First-principles data

We ran LDA on r2SCAN+rVV10 geometries on a ferroelectric Pca2_1 HfO2(001) film sandwiched between Ti-terminated TiN(111) electrodes under short-circuit conditions (8 cation planes thick, rock-salt TiN strained to fit the film, abrupt single-domain model, polarization counted from cubic fluorite, with 1/2 F added for each outermost cation at its top interface, polarized away from the top interface) (remark: not checked against measurements; includes any change in the interface's reconstruction) and found that its energy change from the stoichiometric interface (relative to F2 at 0 K, uncorrected) is -4.78 eV per F added.